Calculated properties

## CaPdCl₄ (I4/mcm, No. 140)
HSE06 results
calculated minimum vertical band gap: 2.512 eV